Computed values

amorphous SiO2 with 4.1 OH per nm², reaction [C2H3O2]* + Mo(CO)6 → [C2H3O2]Mo(CO)5* + CO at a full inhibitor layer of acetic acid (bound by AcOH + OH* → C2H3O2* + H2O; 3.4 per nm²), less one molecule per cell,, 1.45 nm² cell, gas at 10 Pa; transition-state theory on HSE06-D3(BJ)//r2SCAN+rVV10 (remark: not checked against measurements; one patch of a glass that a learned potential made; the slab has a lower form; with estimated vibrations); log10 of the surface reaction rate constant relative to the adsorbed state, k in s⁻¹, T = 250 °C: -0.8